DFT results

NiRhP (F-43m) | DFT (r2SCAN) | formation enthalpy: -0.67 eV atom⁻¹
Al4P3As (P-4m2), ε_[100] = +0.8%, uniaxial | OFR2 | strain energy per atom: 0.461 meV atom⁻¹ | uniaxial stress σ (positive in tension): 0.970 GPa
C49 hafnium digermanide, (010)-plane biaxial strain: -4.5%, cell clamped out of plane | DFT (r2SCAN) | softest optical mode frequency at q = 0 (negative if unstable): 91.43 cm⁻¹
Cd2PbTe3 (Pmn2_1) | DFT-PBEsol (remark: without LO-TO splitting) | highest phonon wavenumber at q = 0 (without LO–TO splitting): 157 cm⁻¹